Simulation summary

| Compound | Case | Theory | Remark | Smallest bond length d(Si–Si) [angstrom] | Longest Si–Si bond [angstrom] | Si–N bond length to the adsorbate [angstrom] |
|---|---|---|---|---|---|---|
| clean (100) surface of silicon with p(2×2) ordering of buckled dimers | surface Si atom (bonded to 3 Si, and to N of the adsorbate; 0.3 Å below the adsorbate-free surface's top heavy atom; one of 2 alike) beside intact adsorbed Ta(NtBu)(NEt2)3, areal coverage of 0.42 per square nanometer | r2SCAN+rVV10 | at best metastable, as a reacted form is lower | 2.36 | 2.39 | 1.88 |